First-principles data

At the r²SCAN+rVV10 shifted to the HSE06 gap level, Cs₄Ce₃YS₈ (space group R3̄m, rhombohedral) shows a refractive index in the long-wavelength limit of 2.01, an ε_∞ of 4.05, a real refractive index (589 nm) of 2.07, a birefringence Δn at long wavelengths of 0.061, a birefringence Δn at 589 nm of 0.072 and a V_d of 23.
At the r²SCAN shifted to the HSE06 gap level, Li₃IrH₄ (space group Cmcm, orthorhombic) shows a refractive index in the long-wavelength limit of 3.70 and a real refractive index (589 nm) of 1.65.
According to r²SCAN shifted to the HSE06 gap, Rb₃In₃RhO₈ (space group R3̄m, rhombohedral) has a refractive index in the long-wavelength limit of 1.99, an ε_∞ of 3.99, a real refractive index (589 nm) of 2.03, a birefringence Δn at long wavelengths of 0.187, a birefringence Δn at 589 nm of 0.271 and an absorption threshold for vertical transitions at α = 1 μm⁻¹ of 2.01 eV.
According to r²SCAN shifted to the HSE06 gap, Rb2CaPd3F12 (space group P-1) has a refractive index in the long-wavelength limit of 1.70, an ε_∞ of 2.90, a real refractive index (589 nm) of 1.80, a birefringence Δn at long wavelengths of 0.090, a birefringence Δn at 589 nm of 0.202 and an absorption threshold for vertical transitions at α = 1 μm⁻¹ of 2.75 eV.